[DFT-r2SCAN] HgSrO2 (R-3m): electronic permittivity = 3.55, lowest optical vibration at Γ = 94 cm⁻¹, highest vibration at Γ, with the longitudinal shift = 721 cm⁻¹
[r2SCAN, from the optical spectrum] Fe2P-type Pt2Ge (P-62m): plasma energy of the free electrons = 4.29 eV
[r2SCAN+U+rVV10] rhombohedral CrLaO3: density-of-states mass of the electrons = 6.36 mₑ, electrons' least distance to the next band, among the states near their edge = 0.00 eV, electron mass in the lightest direction = 0.95 mₑ, electron mass in the heaviest direction = 1.06 mₑ, electrons' distance to the next band at their edge = 0.86 eV, density-of-states mass of the holes = 8.67 mₑ
[an independent-particle absorption spectrum (r2SCAN+rVV10, shifted to HSE06's gap)] tetragonal BaO2 (I4/mmm): birefringence at 589 nm = 0.144, refractive index at 589 nm = 1.85, theoretical height of the onset of absorption above the band gap = 1.53 eV; vs observed: refractive index = 1.85 (at 589 nm, greatest principal value)
[vdW-DF-cx] ZrICl (P-6m2): density = 5.49 g/cm³, energy above competing phases = 70 meV/atom
[DFT-r2SCAN] ThBiLu2O4 (P4/mmm): volume = 18 Å³ per atom
[DFT-r2SCAN] IrRhBaP2 (P3121): formation energy = -1.0 eV per atom
[r2SCAN+rVV10] BiBF6 (P1): magnetic moment = 0.0 μB per atom
[r2SCAN+rVV10] Pt7Pr5Sr2 (Cmcm): density = 10.81 g/cm³, energy above competing phases = 13 meV/atom, states at Fermi level = 0.52 per eV per atom
[DFT-r2SCAN] Sc2Mg (P6/mmm): magnetic moment = 0.0 μB per atom
[DFT-PBEsol] Cs3PO4 (Imm2): density = 4.70 g/cm³
[r2SCAN+rVV10] K2S5 (P212121): theoretical Kane energy of the transition across the least direct gap = 0.09 eV
[r2SCAN+rVV10] RhNa4H4 (I4/m): energy above competing phases = 50 meV/atom, states at Fermi level = 0.12 per eV per atom
[a learned potential, which relaxed it where DFT didn't] Pt4RbGe3 (P4/mmm): volume, as a learned potential alone relaxes it = 20.37 Å³ per atom, formation energy, as a learned potential alone relaxes it = -0.355 eV per atom, energy above rivals, as a learned potential alone relaxes it = 48 meV per atom
[r2SCAN+rVV10] Zn2HgS3 (P61): density = 5.58 g/cm³, energy above competing phases = 25 meV/atom, cohesive energy = 2.93 eV/atom
[an optimally tuned hybrid with spin-orbit coupling] HgTe2O5 (P21): theoretical band gap = 3.6 eV